We ran transition-state theory on HSE06-D3(BJ)//r2SCAN+rVV10 on (dimethylamino)trimethylsilane adsorbed on α-cristobalite SiO2(101) with 4.9 Cl per nm² (1.63 nm² cell, gas at 10 Pa) (remark: not checked against measurements) and found that its log₁₀ of the equilibrium fractional surface coverage of the undissociated molecule at 250 °C, reactions excluded is -8.6.